## B2CuHf2 [Cmmm]
PET-OMAD-S (machine-learned potential) results
bulk modulus: 166 GPa

## CsKLi2Te2 [P-3m1]
revPBE0+SOC results
calculated smallest direct gap: 3.915 eV